DFT results

crystal  theory  remark  thermochemical reaction threshold ΔE(0 K) [eV]
gas-phase dissociative ionization e⁻ + SeH(NMe2) → Se(NMe2)⁺ + H + 2 e⁻  B2GP-PLYP-D3(BJ)//ωB97X-D3(BJ)  not checked against measurements  10.26